DFT results

Task: estimate the LAK on r2SCAN geometries result for a hydroxyl's O at interstitial H (charge -1; with two electrons trapped on metals) in a-In-Ga-O (cation ratio In:Ga = 1:2) (remark: such values missed their lab check; a learned potential made the glass; some sites may ionize in a larger cell; some sites aren't minima in HSE06; most sites include a lasting rearrangement of the glass; most sites are probably less stable than at charge +1).
Answer: ¹⁷O C_Q magnitude (mean of the 4 sites with 2 In and 1 Ga neighbors) 5.22 MHz, ¹⁷O C_Q magnitude (mean of the 11 sites with 1 In and 1 Ga neighbors) 6.29 MHz and ¹⁷O C_Q magnitude (mean of the 7 sites with 1 In and 2 Ga neighbors) 4.74 MHz

Task: estimate the r²SCAN result for the O atom (of those within 4 Å) whose 1s level changes most at an O vacancy (charge 0) in amorphous In-Ga-Zn oxide (In:Ga:Zn = 3:2:1) (remark: such values missed their lab check; a learned potential made the glass; some sites may ionize in a larger cell; some sites aren't minima in HSE06; some sites include a lasting rearrangement of the glass).
Answer: magnitude of the ¹⁷O quadrupole coupling constant C_Q (e²qQ/h), mean of 7 sites bonded to 1 In, 1 Ga and 1 Zn 4.88 MHz

Task: estimate the LAK on r2SCAN geometries result for the O atom (of those within 4 Å) whose 1s level changes most at an O vacancy holding two H (charge 0) in a-In-Zn-O (cation ratio In:Zn = 1:5) (remark: such values missed their lab check; a learned potential made the glass).
Answer: mean magnitude of the ¹⁷O quadrupolar coupling constant C_Q over 6 sites 3.47 MHz, 6-site minimum of the magnitude of C_Q = eQV_zz/h for O-17 2.09 MHz, upper end of the range of ¹⁷O C_Q magnitudes across 6 sites 4.29 MHz and standard deviation (1σ) of the magnitude of the ¹⁷O quadrupolar coupling constant C_Q over 6 sites 0.96 MHz

Task: estimate the LAK on r2SCAN geometries result for the O atom (of those within 4 Å) whose 1s level changes most at an O vacancy (charge +2) in amorphous InGaZnO4 of low density (4.75 g/cm³) (remark: such values missed their lab check; a learned potential made the glass; some sites aren't minima in HSE06; some sites include a lasting rearrangement of the glass).
Answer: ¹⁷O C_Q magnitude (mean of the 6 sites with 1 In and 2 Ga neighbors) 4.74 MHz

Task: estimate the LAK on r2SCAN geometries result for the O atom (of those within 4 Å) whose 1s level changes most at an O vacancy holding one H (charge +1) in a-Ga-Zn-O (cation ratio Ga:Zn = 1:2) (remark: such values missed their lab check; a learned potential made the glass; some sites include a lasting rearrangement of the glass).
Answer: mean magnitude of the ¹⁷O quadrupolar coupling constant C_Q over 21 sites 3.11 MHz, 21-site minimum of the magnitude of C_Q = eQV_zz/h for O-17 1.66 MHz, upper end of the range of ¹⁷O C_Q magnitudes across 21 sites 5.55 MHz, standard deviation (1σ) of the magnitude of the ¹⁷O quadrupolar coupling constant C_Q over 21 sites 1.22 MHz, ¹⁷O C_Q magnitude (mean of the 5 sites with 1 Ga and 2 Zn neighbors) 4.44 MHz and ¹⁷O C_Q magnitude (mean of the 10 sites with 1 Ga and 3 Zn neighbors) 2.33 MHz

Task: estimate the LAK on r2SCAN geometries result for a hydroxyl's O at interstitial H (charge +1) in amorphous In-Ga oxide (In:Ga = 1:1) (remark: such values missed their lab check; a learned potential made the glass; some sites include a lasting rearrangement of the glass).
Answer: average absolute quadrupolar coupling constant C_Q of O-17, 5 sites bonded to 3 In 5.24 MHz and ¹⁷O C_Q magnitude (mean of the 9 sites with 1 In and 1 Ga neighbors) 5.86 MHz

Q: What does r²SCAN give for the O atom (of those within 4 Å) whose 1s level changes most at an O vacancy (charge +2) in amorphous In-Ga-Zn oxide (In:Ga:Zn = 2:1:1) (remark: such values missed their lab check; a learned potential made the glass; some sites aren't minima in HSE06; some sites include a lasting rearrangement of the glass)?
A: The ¹⁷O C_Q magnitude (mean of the 3 sites with 3 In and 1 Ga neighbors) is 3.58 MHz and the magnitude of the ¹⁷O quadrupole coupling constant C_Q (e²qQ/h), mean of 6 sites bonded to 1 In, 1 Ga and 1 Zn is 4.37 MHz.